Computed values

1. WMoSe4 (P-6m2), P-6m2 order with 50% unlike pairs: GFN1-xTB (tight binding) (remark: doubtful: it relaxed to a cell whose proportions differ from the given one's by over 8%) energy relative to the P-6m2 order with 0% unlike pairs 3.187 meV/atom